Simulation summary

PET-OMat-S (machine-learned potential) run on VWO5 (Amm2) finished: atomic volume = 13.3 Å³/atom